First-principles data

At the r2SCAN level, Ca2Ag3Au in R-3m (on the lattice of Ca2Pd3Au) shows a lowest optical phonon at the zone centre (negative if imaginary) of 63.47 cm⁻¹.